| Formula | Space group | Functional | E_surf [J m-2] |
|---|---|---|---|
| Cs2Cd3S4(010) surface | Ibam, No. 72 | r2SCAN+rVV10 | 0.45 |